Computed values

ordered Na0.5Li0.5BF4 in C2/m, No. 12
functional: DFT (PBE)
formation energy per atom: -2.95 eV per atom

Cr3Sb2AsO12 in Cmmm, No. 65
functional: r2SCAN+U
formation energy per atom: -1.90 eV per atom

(N2)(S8)2(AsNS2Cl2)(S2Cl2) in P1
functional: r2SCAN+D4
formation energy per atom: -0.05 eV per atom

cubic TlMnCl3
functional: r2SCAN+U
formation energy per atom: -1.47 eV per atom

Ti3RhB4 in Pmmm, No. 47
functional: DFT (PBE)
formation energy per atom: -0.98 eV per atom

KGe2N3 in C2/c, No. 15
functional: r2SCAN meta-GGA
formation energy per atom: -0.31 eV per atom

YNi4B in P6/mmm, No. 191
functional: DFT (PBEsol)
formation energy per atom: -0.51 eV per atom

K3CoF6 in I4/m, No. 87, ISPIN = 1
functional: r2SCAN+U
formation energy per atom: -2.73 eV per atom

Mn15Ni8Si6 in Fm-3m, No. 225
functional: r2SCAN+rVV10
formation energy per atom: -0.31 eV per atom

LiMgZrF6 in P312, No. 149
functional: r2SCAN meta-GGA
formation energy per atom: -3.58 eV per atom

Al2(SeO3)3·6H2O in P-62c, No. 190
functional: r2SCAN+rVV10
formation energy per atom: -1.38 eV per atom

Pb2CdF6 in I4/mmm, No. 139
functional: PBE0
formation energy per atom: -2.37 eV per atom